Mo2SeTe3 [P2_1/m], As_{Te} center (site 1 of 3), 16.7% As by rev-vdW-DF2 → mean distance from the doped site to its 3 nearest neighbours 2.531 Å, change in volume per atom -5.189 %